Calculated properties

| crystal | space group | case | functional | result |
|---|---|---|---|---|
| GaI3O9 | P63 | on the lattice of AlI3O9 | r²SCAN | lowest zone-center optical phonon frequency (negative if imaginary) 74.73 cm^-1; average ε∞ 3.997; directionally averaged long-wavelength refractive index 1.999; birefringence (ne − no) -0.097 |
| Ga3AlO6 | Cm | at 4 GPa | GFN1-xTB (tight binding) | cell volume per atom 10.8 A^3/atom |